First-principles data

- YCdCu (space group I4mm): HSE12s volume 21 Å3/atom
- GaAl₃P₃Sb (space group Cm), -3% uniaxial strain along [010]: LDA volume 21 Å3/atom
- Ta₂Nb₂CN (space group P3m1), +2% biaxial strain in the (11-20) plane: HSE06 volume 14 Å3/atom
- CaPtGaAl2 (space group I4mm): MS2 volume 19 Å3/atom
- Mg₂NbN₃ (space group C2/c): LDA volume 12 Å3/atom
- Mg₂CdZnS₄ (space group I4̄2m): r²SCAN+D3(BJ) volume 22 Å3/atom
- MgCdZn₂S₄ (space group Cm): optB88-vdW volume 23 Å3/atom
- NbTa₂Mo₃ (space group Amm2): LDA volume 16 Å3/atom
- Li₂GeS₃ (space group Cc): MACE-MPA-0 (machine-learned potential) volume 21 Å3/atom
- CaZr₂TeO₈ (space group Cmmm): GGA-PBEsol volume 13 Å3/atom
- CrCoNi2 (space group P4/mmm): r²SCAN volume 11 Å3/atom
- Sr₃AlO (space group Pm3̄m): HSE06 volume 28 Å3/atom